DFT results

Q³ α-cristobalite SiO₂(101) surface (4.9 SiOH nm⁻²), band of the Hf-O stretch of OH bonded to Ga and Hf (mixed with the skeletal bend at Ga bonded to two C and two O; one mode per cell) at the reacting site after the step Hf-O-H* + GaMe3 → Hf-O-GaMe2* + CH4 (earlier: HfCl4 binds at O-H and loses Cl as HCl, then H2O replaces the grafted group's Cl with OH, releasing HCl (three times)), 1.6 nm² cell | PBEsol (remark: not checked against measurements; the product may have lower forms; rough, from few k-points) | total in-plane IR intensity per cell (both components added): 72 km/mol